a-InGaZnO₄ (low density, 5.53 g/cc), In atom (bonded to 5 O at 2.05 to 2.39 Å), defect-free, melt-quenched sample 4; r²SCAN with semicore states (remark: such values missed their lab check, which had only other elements; a learned potential made the glass); QCC C_Q for In-115 251 MHz